Computed values

optB88-vdW on rev-vdW-DF2 geometries gives an ordered monolayer of the sulfonic acid C6H6O3S (R-SO3H → RSO3* + ½ H2, R = phenyl) on bare NiAl(110) (4.33 molecules per nm², 2 per cell) (remark: not checked against measurements) a SAM formation energy per molecule vs the unfunctionalized surface and gas-phase precursor (negative if exothermic) of -2.08 eV.

r2SCAN+rVV10 gives the band of the Si-O stretch of O bonded to Hf and Si (mixed with the Hf-O stretch of O bonded to Hf and Si; one mode per cell) at the reacting site before the step O-Hf(OMe)3* → O-HfH(OMe)2* + H2C=O (earlier: Hf(OMe)4 monomer binds at O-H and loses OMe as MeOH) on hydroxylated α-cristobalite SiO2(101) (single silanols, 4.9 OH/nm²) (lateral cell size 1.6 nm²) an average bond length for the stretching mode of 1.603 Å, an axial component of the bond's Cartesian interatomic force constant of 27.4 eV/Å² and a proportion of the band due to the named motion of 52 %.

hybrid DFT (HSE06) predicts that Nb on Hf's site next to Sc on Hf's site in monoclinic HfO2 (space group P21/c) (charge -1, spin 1/2, about C1 symmetry, nucleus: Nb with 7 O at 1.96 to 2.28 Å, part of the defect and with the most spin) (remark: transition-metal guests' couplings missed their lab check; much of the isotropic part may be the PAW potential's error; the PAW potential put a test molecule's isotropic part far off; the orbital term is left out, and may be large) has an A_iso(⁹³Nb) of -250 MHz.

LAK on r2SCAN geometries predicts that an O atom (of a hydroxyl; neighbours In at 2.16 Å (which has 6 O), Zn at 2.21 Å (5 O), In at 2.27 Å (6 O); H at 0.993 Å; 0.99 Å from the defect) at interstitial H (charge -1; as a hydroxyl; nearest metals Zn at 2.4 Å, Ga at 2.4 Å, In at 2.6 Å, In at 2.8 Å and Zn at 3.0 Å) in amorphous 2:1:3 indium-gallium-zinc oxide (remark: such values missed their lab check; a learned potential made the glass; metals trap two of the electrons, and in HSE06 such forms are almost never as stable as charge +1; the sign means little, as η is near 1) has a C_Q(¹⁷O) of -4.89 MHz and an asymmetry parameter η of the electric field gradient tensor of 0.74.

LAK on r2SCAN geometries predicts that an O atom (bonded to 2 In and 1 Ga; 2.94 Å from the defect) at an O vacancy holding one H (charge -1; as H on metal; the missing O was bonded to 2 In and 2 Ga; nearest metals In at 1.9 Å, Ga at 2.1 Å, In at 2.2 Å, Ga at 2.3 Å and Ga at 3.4 Å) in amorphous In-Ga oxide (In:Ga = 2:1) (remark: such values missed their lab check; a learned potential made the glass; it may ionize in a larger cell; metals trap two of the electrons, and in HSE06 such forms are almost never as stable as charge +1; includes a lasting rearrangement of the glass) has a C_Q(¹⁷O) of 5.02 MHz.

PBEsol ΔSCF on r2SCAN+rVV10 geometries predicts that a Mo atom (in C6MoO5; bonded to 6 C) of reacted Mo(CO)6 (split into C6MoO5 (on Si and Ti) and O (on Si and Ti)) on pristine C54 TiSi2(001) (surface coverage 0.64 nm⁻²) (remark: its lab check passed, but had no case like this; the thin slab distorts; the surface is metastable, as it has a lower form; its calibration, in a metal, may not carry over; other products may be lower; less sure for a transition metal in a compound) has a Mo 3d5/2 BE (vs. E_F, one-point calibration to experiment) of 228.18 eV.

DFT (r2SCAN) predicts that MgZnO2 (space group 26, Pmc2₁) with an W concentration of 6.6×10²⁰ cm⁻³ on Mg sites (3.12% of them) (ordered alloy host, neutral dopants in a periodic supercell, lattice fixed at undoped r2SCAN values, C_s site, without spin-orbit coupling) (remark: not checked against measurements; another form is close in energy, and other methods may prefer it) has a Fermi level referenced to the CBM in the charged, jellium-compensated undoped cell with as many conduction electrons of 0.754 eV.

LAK on r2SCAN geometries predicts that an O atom (bonded to 2 In, 1 Ga and 1 Zn; 3.07 Å from the defect) at an O vacancy with one H 2.5 Å away (charge -1; as H on metal; the missing O was bonded to 2 In, 1 Ga and 1 Zn; the metals nearest to the vacant site are In at 1.8 Å, In at 1.9 Å, In at 2.7 Å, In at 3.3 Å and Ga at 3.6 Å) in amorphous 5:1:3 indium-gallium-zinc oxide (remark: such values missed their lab check; a learned potential made the glass; it may ionize in a larger cell; metals trap two of the electrons, and in HSE06 such forms are almost never as stable as charge +1) has a C_Q(¹⁷O) of -3.37 MHz.

HSE06 (partly with r2SCAN force constants) + T-matrix and Boltzmann transport predicts that N on O's site in ZnInGaO4 (space group R3m) (ordered model, (3 Ga + 1 Zn)-coordinated O site, charge -1, no free-carrier scattering, 1e20 defects/cm³) (remark: the same calculation in r2SCAN missed its lab check on dopants that give free carriers; the defect's scattering is probably a little low; the real, disordered material conducts heat much less well) has an average inverse relaxation time for phonon-defect scattering at 1 THz (force-constant change ΔK only) of 0.087 ns⁻¹ and an average inverse relaxation time for phonon-defect scattering at 1.5 THz (force-constant change ΔK only) of 0.45 ns⁻¹.

hybrid DFT (HSE06) gives a single Si vacancy in the near-interface region of Al2O3 on (001)-oriented Si (4.6 Å into the Si from interface 2, the lower (001) face of Si against Al2O3, at a site bonded to 4 Si) (remark: one site in one model) a net spin polarization N↑ − N↓ in charge state -2 of 0.00 μ_B and a smallest Si-Si interatomic distance across the vacant site (charge state -2) of 2.59 Å.

optB88-vdW//rev-vdW-DF2 predicts that CH3CH(CH3)NC(CH2)NCH(CH3)CH3 adsorbed on Co/Si-terminated CoSi2(110) (remark: the same calculation in rev-vdW-DF2 missed its lab check) has a formation energy w.r.t. CH4(g) + NH3(g) + H2(g) of 5.59 eV.

DFT (PBEsol) gives Sc on Nb's site in Nb (space group Im-3m) (remark: this method makes the host too soft in shear; a doubtful electronic state; this method missed its lab check) a ΔE_f at a hydrostatic volume change ΔV/V_0 = -1.5% of 57 meV, a ΔE_f at a hydrostatic volume change ΔV/V_0 = +1.5% of -60 meV, a change in defect formation energy at -2% biaxial strain in the (110) plane of 39 meV, a change in defect formation energy at +2% biaxial strain in the (110) plane of -33 meV, a ΔE^f (σ ∥ [100], ε = -1%) of 11 meV and a ΔE^f (σ ∥ [100], ε = +1%) of -13 meV.